CsCl-type ZnY, substitutional Hg impurity at the Zn site, 1 of 16 replaced
functional: DFT (PBEsol)
energy of substitution: -0.52 eV

TiZrSr2O6 [P4/m]
functional: WC
remark: doubtful: it includes the strain energy of another functional's geometry
formation energy from the elements: -3.29 eV/atom